4H-zinc(II) sulfide (space group P6$_3$mc, #186) was studied in PBE0, where its calculated widest band gap in the vicinity of the Fermi level equals 4.242 eV and its calculated energy of the lowest unoccupied state relative to the highest occupied state equals 4.242 eV. Measurements on ZnS (P63mc) find a band gap of 3.85 eV (4H).
Within HSE06@PBE, a neutral arsenic antisite on the gallium site (As$_\text{Ga}$) (next to 4 P) in AlGa$_2$P$_2$As (space group Imm2, #44) (supercell size: 30 atoms) is found to have a calculated widest band gap in the vicinity of the Fermi level of 0.891 eV and a calculated energy of the lowest unoccupied state relative to the highest occupied state of 0.837 eV.
MnS (manganese monosulfide) (space group R-3m, #166) was studied in hybrid DFT (HSE06), where its calculated widest band gap in the vicinity of the Fermi level equals 2.868 eV, its calculated energy of the lowest unoccupied state relative to the highest occupied state equals 2.868 eV and its largest local spin magnetic moment μ$_{spin}$ equals 4.405 μ_B. As measured, MnS (α, Fm-3m) has an ordered moment of 5 μB (for Mn, low temperature, neutron diffraction).
Al$_2$YLaO$_6$ (space group Imm2, #44) was studied in HSE06+D3(BJ)-ATM, where its calculated widest band gap in the vicinity of the Fermi level equals 5.752 eV and its calculated energy of the lowest unoccupied state relative to the highest occupied state equals 5.752 eV.
Copper on the zinc site (Cu$_\text{Zn}$) (next to 4 Se) in Zn$_3$CdS$_2$Se$_2$ (space group Cm, #8) ((11-20) biaxial strain ε$_∥$ = +2.4% (ordered-cell indexing), 1 of 12 sublattice sites) was studied in hybrid DFT (HSE06), where its calculated widest band gap in the vicinity of the Fermi level equals 1.456 eV and its calculated energy of the lowest unoccupied state relative to the highest occupied state equals 0.000 eV.
Within mBJ, phosphorus on the selenium site (P$_\text{Se}$) in TlLuSe$_2$ (space group R-3m, #166) (with 12.5% phosphorus) is found to have a calculated widest band gap in the vicinity of the Fermi level of 1.422 eV and a calculated energy of the lowest unoccupied state relative to the highest occupied state of 0.000 eV.
A neutral Cd interstitial in ScCdInO4 (space group R3m) (28-atom cell) was studied in hybrid DFT (HSE06), where its calculated widest band gap in the vicinity of the Fermi level equals 1.598 eV and its calculated energy of the lowest unoccupied state relative to the highest occupied state equals 1.028 eV.
corundum-type indium sesquioxide was studied in r2SCAN+D4, where its calculated widest band gap in the vicinity of the Fermi level equals 1.765 eV and its calculated energy of the lowest unoccupied state relative to the highest occupied state equals 1.765 eV. In the lab, it shows an optical gap of 3.7 eV (corundum (α)).